[r²SCAN] ScFe₆Al₆ [Immm]: EFM − E_min (minimum over collinear and non-collinear orders) = 0.0 meV per magnetic atom